Calculated properties

Crystal & System & Method & Remark & Result \\
\hline
interstitial H near the interface of SiO2 on the polar faces of 4H-SiC (model 3) & 0.1 Å into the amorphous SiO2 from interface 2, the C face, (000-1), of 4H-SiC against SiO2, bonded to 1 C at charge +1, bonded to 1 Si at charge -1 & TASK & one site in one model; its depth differs with its charge; the same calculation in HSE06 missed its lab check & (+1/-1) charge transition level above the VBM of 4H-SiC 1.97 eV \\
interstitial carbon near the 4H-SiC(0001)/Al$_{2}$O$_{3}$ interface & 3.1 Å past interface 1 into amorphous Al$_{2}$O$_{3}$ on the 4H-SiC(0001) Si face, bonds to 1 Al and 2 O when charged +2, to 4 Al when charged -4 & HISS & one site in one model; a metastable level in HSE06; includes a wider rearrangement of the stack; its depth differs with its charge; the same calculation in HSE06 missed its lab check & (-1/-2) charge transition level above the VBM of 4H-SiC 2.43 eV \\